Calculated properties

Within DFT-PBE, a neutral Li monovacancy in Li2PtH4 in I4/mmm (28-atom cell, from the pure elements) (remark: doubtful: it includes the strain energy of another functional's geometry) is found to have an E_f of 3.66 eV. A neutral H interstitial in HfSnSiGeO8 in I-4m2 (24-atom cell, from the pure elements) was studied in DFT-r2SCAN, where its E_f equals 1.81 eV. Within DFT (LDA), neutral Sn on the Au site in AuCu3Sn4 in C2 (32-atom cell, from the pure elements) is found to have an E_f of 1.37 eV. Within AM05, a neutral Ga self-interstitial in GaBPAs in P3m1 (36-atom cell, from the pure elements) (remark: doubtful: it includes the strain energy of another functional's geometry) is found to have an E_f of 2.15 eV. A neutral Li-on-Na antisite in Na2Li2Ba3SrH12 in P-4m2 (40-atom cell, from the pure elements) was studied in DFT-PBE, where its E_f equals -0.91 eV. Neutral Al on the Pd site in delta-Pd2Al3 (30-atom cell, Al-rich) was studied in DFT-PBE, where its E_f equals 0.05 eV. A neutral P monovacancy (3-fold site) in Au2P3 in C2/m (30-atom cell, Au-rich) was studied in DFT-PBEsol, where its E_f equals 1.78 eV. Within DFT-PBEsol, neutral Se on the S site (site 2 of 2) in Zn6S2Se3Te in P3m1 (36-atom cell, from the pure elements) is found to have an E_f of 0.21 eV. A neutral In self-interstitial in In2AlGaN4 in Pm (32-atom cell, from the pure elements) was studied in MACE-MPA-0 (machine-learned potential), where its E_f equals 5.89 eV. A neutral O self-interstitial in scandium niobate (ScNbO4) in P21 (24-atom cell, from the pure elements) was studied in DFT-r2SCAN (remark: doubtful: it includes the strain energy of another functional's geometry), where its E_f equals 0.24 eV. Within DFT-PBEsol, a neutral O monovacancy (site 6 of 6) in monoclinic tungsten(VI) oxide in P21/c (32-atom cell, W-rich) (remark: doubtful: the cell isn't fully relaxed) is found to have an E_f of 1.42 eV. Within MACE-MPA-0 (machine-learned potential), a neutral O monovacancy (next to 3 Mg and 1 Zn) in MgZnO2 in C2/m (32-atom cell, from the pure elements) is found to have an E_f of 5.74 eV. Neutral Cd on the Mg site (next to 1 S and 3 Te) in CdMg3S3Te in P3m1 (32-atom cell, from the pure elements) was studied in PET-MAD-S 1.6 (machine-learned potential), where its E_f equals 1.26 eV. Within DFT (LDA), a neutral In self-interstitial in Cu2InGaO4 in P-3m1 (32-atom cell, from the pure elements) (remark: doubtful: it includes the strain energy of another functional's geometry) is found to have an E_f of 2.48 eV. Within PET-OMat-S (machine-learned potential), a neutral Cu-on-Al antisite in Cu3Al in P4/mmm (32-atom cell, Al-rich) is found to have an E_f of 0.94 eV. Within r²SCAN+rVV10, a neutral N self-interstitial in GaAl5N3As3 in P3m1 (48-atom cell, from the pure elements) (remark: doubtful: it includes the strain energy of another functional's geometry) is found to have an E_f of 2.42 eV.